Simulation summary

| Compound | System | Functional | Remark | Total in-plane IR intensity per cell (both components added) [km/mol] |
|---|---|---|---|---|
| low-cristobalite SiO$_2$(101) (single-silanol coverage: 4.9 nm⁻²) | band of the Si-O stretch of OH bonded to Si (mixed with the motion of the slab's own bonds; the higher in wavenumber of 2 such; 2 modes per cell) at the reacting site before the step O-HfCl3* + MeNH2 → O-HfCl2(NHMe)* + HCl (earlier: HfCl4 binds at O-H and loses Cl as HCl), simulation cell of 1.6 nm² | DFT (PBEsol) | not checked against measurements; rough, from few k-points | 170 |